Computed values

* gallium aluminum arsenide GaAl₅As₆ (Pmm2, No. 25), Hᵢ⁰ center, 24-atom cell, from the pure elements: TPSS (remark: doubtful: it includes the strain energy of another functional's geometry) formation energy 1.68 eV
* ordered GaTe₀.₁₂₅Se₀.₅S₀.₃₇₅ (P3m1, No. 156), Ga_Se⁰ center (site 2 of 4), 48-atom cell, from the pure elements: rVV10 formation energy 2.73 eV
* Y2ZrO5 (C2/c), neutral Y vacancy, 32-atom cell, from the pure elements: DFT-r2SCAN formation energy 13.81 eV
* In2Ga3AlSb6 (Pm), neutral Ga vacancy (site 2 of 3), 24-atom cell, from the pure elements: DFT-HSE06 (remark: doubtful: it includes the strain energy of another functional's geometry) formation energy 3.04 eV
* scandium copper gallium oxide ScCu₄Ga₃O₈ (P2/m, No. 10), V_O⁰ center (site 3 of 4), 32-atom cell, from the pure elements: DFT-PBEsol formation energy 4.84 eV
* intermetallic MoRh₂Cu (I4/mmm, No. 139), V_Mo⁰ center, 32-atom cell, from the pure elements: DFT-r2SCAN formation energy 2.91 eV
* ordered Sc₂P₀.₅As₀.₅Bi (P2/m, No. 10), V_Sc⁰ center (next to 2 As, 3 Bi and 1 P), 32-atom cell, from the pure elements: mBEEF (remark: doubtful: it includes the strain energy of another functional's geometry) formation energy 3.38 eV
* hafnium zirconium tin selenide Hf₂ZrSn₂Se₁₀ (P3̄m1, No. 164), V_Se⁰ center (site 4 of 5), 45-atom cell, from the pure elements: rVV10 formation energy 3.00 eV